According to r²SCAN+rVV10, the reaction Hf(OtBu)4 → Hf(OtBu)3* + OtBu* (Hf(OtBu)4 = tetrakis(tert-butoxo)hafnium) at a full inhibitor layer of (dimethylamino)trimethylsilane (bound by SiMe3(NMe2) → SiC5H14N* + ½ H2; 1.9 per nm²) on bare Ru(0001) (1.57 nm² cell) (remark: not checked against measurements; from a constrained structure, not a true saddle; the inhibitors move aside, over an unknown barrier) has an E_TS − E(separated reactants) of 2.51 eV, an activation barrier from the adsorbed state of 2.97 eV and a transition-state energy difference between the inhibited and uninhibited surfaces (inhibited − uninhibited, each at its best site) of 4.95 eV.
According to rev-vdW-DF2//r²SCAN+rVV10, the reaction [C8H17S]* + MoO2Cl2 → Cl* + [C8H17S]MoO2Cl at a full inhibitor layer of 1-octanethiol (bound by OctSH + OH* → C8H17S* + H2O; 4.5 per nm²), less one molecule per cell, on a-Al2O3 slab with 7.2 surface OH per nm² (1.11 nm² supercell) (remark: not checked against measurements; one patch of a glass that a learned potential made; the slab has a lower form) has a reaction energy before product desorption, relative to the separated reactants of -0.67 eV and a reaction energy between isolated reactants and isolated products of 0.48 eV.